Calculated properties

HSE06 on r2SCAN geometries gives a Zn atom (bonded to 4 O at 1.94 to 2.09 Å) in melt-quenched amorphous InGaZnO4 (quench rate 3 K/ps) (pristine, quenched model 7) (remark: such values missed their lab check; a learned potential made the glass; the sign means little, as η is near 1) a zinc-67 quadrupolar coupling C_Q of -18.2 MHz.